First-principles data

gaseous La(allyl)3, name: tris(allyl)lanthanum by ωB97M-V//ωB97X-D3(BJ) (remark: not checked against measurements) => vertical ionization energy 7.40 eV, adiabatic ionization energy 6.83 eV, adiabatic electron affinity 0.27 eV, anion vertical detachment energy 0.35 eV
gaseous Pt(CO)2(PMe3), name: dicarbonyl(trimethylphosphine)platinum by ωB97M-V//ωB97X-D3(BJ) (remark: not checked against measurements) => vertical ionization energy 7.74 eV, adiabatic ionization energy 6.92 eV, vertical electron affinity 0.29 eV, adiabatic electron affinity 0.44 eV, anion vertical detachment energy 0.60 eV
gaseous MoCl(NCMe)2, name: bis(acetonitrile)chloromolybdenum by PBE0-D3(BJ)//ωB97X-D3(BJ) (remark: not checked against measurements) => vertical ionization energy 7.71 eV, adiabatic ionization energy (the cation is rearranged) 6.70 eV, vertical electron affinity 0.93 eV, anion vertical detachment energy 1.71 eV
gaseous LaCl3(NHMe2), name: trichloro(dimethylamine)lanthanum by CCSD(T)//ωB97X-D3(BJ) (remark: not checked against measurements) => vertical ionization energy 10.74 eV, adiabatic ionization energy (the cation is in loosely held pieces) 8.97 eV, vertical electron affinity 0.13 eV, adiabatic electron affinity 0.67 eV, anion vertical detachment energy 1.25 eV
gaseous SeMe(NEt2), name: (diethylamido)(methyl)selenium by CCSD(T)//ωB97X-D3(BJ) (remark: not checked against measurements) => vertical ionization energy 8.24 eV, adiabatic electron affinity (the anion is in loosely held pieces) 0.13 eV, anion vertical detachment energy (the anion is in loosely held pieces) 2.24 eV
gaseous Hf(NMe2)3(OAc), name: (acetato)tris(dimethylamido)hafnium by ωB97M-V//ωB97X-D3(BJ) (remark: not checked against measurements) => vertical ionization energy 7.62 eV, adiabatic ionization energy 6.82 eV
gaseous B(iPr)3, name: triisopropylborane by r2SCAN-D4//ωB97X-D3(BJ) (remark: this method's mean absolute error is over its lab check's limit) => vertical ionization energy 8.85 eV
gaseous NbF5(AsH3), name: (arsine)pentafluoroniobium by CCSD(T)//ωB97X-D3(BJ) (remark: not checked against measurements) => vertical ionization energy 11.61 eV, adiabatic ionization energy (the cation is in loosely held pieces) 9.59 eV, vertical electron affinity 0.86 eV, adiabatic electron affinity 1.70 eV, anion vertical detachment energy 2.35 eV
gaseous As(SMe)3, name: tris(methanethiolato)arsine by CCSD(T)//ωB97X-D3(BJ) (remark: not checked against measurements) => vertical ionization energy 8.49 eV, adiabatic ionization energy 8.14 eV, adiabatic electron affinity 0.43 eV, anion vertical detachment energy 1.53 eV
gaseous Mg(EtCp)(OH), name: (ethylcyclopentadienyl)(hydroxo)magnesium by B2GP-PLYP-D3(BJ)//ωB97X-D3(BJ) (remark: not checked against measurements) => vertical ionization energy 8.52 eV, adiabatic ionization energy 8.16 eV
gaseous GeMe2(iPr), name: isopropyldimethylgermanium by CCSD(T)//ωB97X-D3(BJ) (remark: not checked against measurements) => vertical ionization energy 7.14 eV, adiabatic ionization energy 6.23 eV, vertical electron affinity 0.63 eV, adiabatic electron affinity 1.36 eV, anion vertical detachment energy 1.86 eV
gaseous MgCp2(NH3), name: amminebis(cyclopentadienyl)magnesium by ωB97M-V//ωB97X-D3(BJ) (remark: not checked against measurements) => vertical ionization energy 7.53 eV, adiabatic ionization energy 7.15 eV
gaseous Sc(NEtMe)2(OH), name: bis(ethylmethylamido)(hydroxo)scandium by PBE0-D3(BJ)//ωB97X-D3(BJ) (remark: not checked against measurements) => vertical ionization energy 7.20 eV, adiabatic ionization energy (the cation is rearranged) 6.67 eV, adiabatic electron affinity 0.32 eV, anion vertical detachment energy 0.63 eV
gaseous WCl5(NiPr2), name: pentachloro(diisopropylamido)tungsten by ωB97M-V//ωB97X-D3(BJ) (remark: not checked against measurements) => vertical ionization energy 9.43 eV
gaseous Sb(NMe2)3, name: tris(dimethylamido)antimony by CCSD(T)//ωB97X-D3(BJ) (remark: not checked against measurements) => vertical ionization energy 7.54 eV, adiabatic ionization energy 7.18 eV
gaseous MgPhCl, name: chloro(phenyl)magnesium by CCSD(T)//ωB97X-D3(BJ) (remark: not checked against measurements) => vertical ionization energy 9.22 eV, adiabatic ionization energy (the cation is rearranged) 8.30 eV, vertical electron affinity 0.17 eV, adiabatic electron affinity 0.81 eV, anion vertical detachment energy 1.49 eV